Crystal, Space group, System, Method, Result
Ag2TiIn, Fm-3m, -, r2SCAN, K0 103 GPa
SrRu4P3, P4/mmm, 99Ru Mössbauer spectrum, r2SCAN, δ(Ru) relative to metallic Ru -0.47 mm/s; quadrupole coupling eQV_zz at the Ru site 0.31 mm/s; electric field gradient Vzz at Ru 4.04 ×10²¹ V/m²; asymmetry parameter of the electric field gradient at Ru 0.17
AgInO(SO4), C2/c, -, r2SCAN, energy above the convex hull 58 meV atom⁻¹; cohesive energy of the solid 4.13 eV/atom; mass density 5.22 g/cc
Rb2AcNpO6, Fm-3m, -, HSE06, calculated minimum direct band gap 3.01 eV; calculated fundamental gap including spin–orbit effects 2.44 eV; calculated direct band gap with SOC 2.48 eV
ScRh5Zn4, P4/mmm, -, r2SCAN, spectral width of the indefinite-permittivity range 0.00 eV; average imaginary part of the interband relative permittivity (800–2500 nm) 26
Rb5AgO2S, P4/mmm, -, r2SCAN+rVV10, energy above the convex hull 25 meV atom⁻¹; cohesive energy of the solid 2.89 eV/atom; mass density 3.57 g/cc
BaZn2SnBi, P4/nmm, -, r2SCAN+rVV10, average imaginary part of the interband relative permittivity (800–2500 nm) 17
Tb4MgIr, F-43m, 193Ir Mössbauer spectrum, r2SCAN, δ(Ir) relative to metallic Ir 2.76 mm/s
Mg6CuGa, I4/mmm, -, r2SCAN, N(EF) 0.34 per eV per atom
Sc3Ag2, P4/mmm, -, r2SCAN, N(EF) 0.77 per eV per atom
K2SnTeSe2, P-1, -, r2SCAN+rVV10, calculated direct band gap with SOC 1.71 eV
Zr2Ni2Zn3, C2/m, -, r2SCAN, bare Drude plasma energy 4.00 eV; minimum unscreened plasma energy over polarizations 2.79 eV; lowest bulk plasmon energy 14.76 eV; Q_LSP (−ε′/ε″) at 633 nm 0.26; absorptance averaged over the solar spectrum in the opaque limit 38 %; T_vis of a 10 nm film 26 %
Y4BiPSe2, P2/m, -, r2SCAN+rVV10, occupied P 3p band center relative to the Fermi level -3.39 eV; Se 4p PDOS per atom integrated over occupied states 4.7; occupied Se 4p band center relative to the Fermi level -4.82 eV
Ca4Mg3, R-3, -, r2SCAN, average Bader charge of Ca 1.15 e; average Bader charge of Mg -1.53 e
Eu2BiVO6, Cmc2_1, -, r2SCAN, Eu spin moment magnitude (with SOC) 6.50 Bohr magnetons; V spin moment magnitude (with SOC) 0.37 Bohr magnetons; net spin moment μS from a spin-orbit calculation 13.95 μB per formula unit
K3LiTh2O6, C2/m, -, r2SCAN, O 2p PDOS per atom integrated over occupied states 4.9; band center ε_2p − E_VBM of occupied O states -1.13 eV